When Sr3LaBi3 (No. 161) (temperature: 600, bands: hse06, carriers: electrons, doping: 19) is calculated with phonons at Γ and the response to a field (r²SCAN+rVV10), the static permittivity, as AMSET was given it is 23.1 and the polar phonon's effective energy is 15 meV.
We ran r²SCAN's bands fitted to HSE06's (with spin-orbit coupling) on MgCd3Sb4 (Pc) (temperature: 600, bands: hse06, carriers: holes, doping: 19) and found that its band gap of the bands used, in HSE06 with spin-orbit coupling is 0.60 eV.
We ran r²SCAN+U+rVV10 on the K5MnZrNbO5F6 (111) surface (No. 113) and found that its surface energy is 0.83 J/m2.
We ran r²SCAN+U on Cu3Ta2O8 (P-1) and found that its volume is 11.5 Å³/atom.
We ran r2SCAN meta-GGA on KW3S3 (No. 176) and found that its formation energy is -0.72 eV/atom.
When ordered Ge0.75Si0.25 (No. 115) is calculated with r²SCANh, the theoretical band gap is 0.99 eV.
When AcAlN2 (No. 19) is calculated with r2SCAN meta-GGA, the shear modulus is 60 GPa and the Young's modulus is 155 GPa.
We ran r2SCAN meta-GGA on Rb2Na2Se (No. 166) and found that its density is 1.99 g/cm³, its energy above competing phases is 133 meV/atom, its cohesive energy is 1.88 eV/atom and its states at Fermi level is 0.38 per eV per atom.